First-principles data

According to harmonic transition-state theory on rev-vdW-DF2, the reaction Mo(CH2CHCH2)Cp(CO)2* → Mo(CH2CHCH)Cp(CO)2* + H* on Mo(110) precovered with 1.1 (Cp) per nm² (1.75 nm² of surface per periodic cell) (remark: this method missed its lab check on clean surfaces' barriers; may be too fast, as any rise to the separated fragments isn't counted) has a log10 of the reaction probability per collision from the gas (300 °C, if the layer doesn't block it) of 0.0.

According to harmonic transition-state theory on r2SCAN+rVV10//rev-vdW-DF2, the reaction NH3* → NH2* + H* on Ru(0001) precovered with 1.3 (Cp) per nm² (1.59 nm² cell) (remark: the same calculation in rev-vdW-DF2 missed its lab check on clean surfaces' barriers; any barrier to entering the layer is left out) has a log10 of the reaction probability per collision from the gas (300 °C, if the layer doesn't block it) of -2.4.